Computed values

crystal, space group, case, theory, remark, result
cubic Si, Fd-3m, "Cu_Si at the 90° Shockley partial, Burgers vector 1/6⟨112⟩, line along ⟨110⟩, glide plane (111), core structure: glide set, with the double-period reconstruction, one defect per 15.4 Å of line", r²SCAN, this method missed its lab check, "defect–dislocation binding energy for q = -1, positive for attraction 1.37 eV; defect–dislocation binding energy for q = +1, positive for attraction 1.07 eV; defect–dislocation binding energy for q = 0, positive for attraction 1.09 eV"
hexagonal SiC, P63mc, "substitutional Ga on the Si site at the C core of the basal 90° Shockley partial dislocation, 4H polytype, Burgers vector 1/3⟨1-100⟩, line along ⟨11-20⟩, glide plane (0001), core structure: glide set, with the single-period reconstruction, one defect per 12.3 Å of line", HSE06 on r2SCAN geometries, the same calculation in r2SCAN missed its lab check in Si, "defect–dislocation binding energy for q = -1, positive for attraction 0.50 eV; defect–dislocation binding energy for q = 0, positive for attraction 1.07 eV"